Computed values

TiVMo2O6 (space group R3), +2% uniaxial strain along [0001]
functional: DFT (PBEsol)
DOS within ~0.2 eV of E_F: 0.548 states/eV per atom
maximum spin magnetic moment on a single atom: 0.910 μB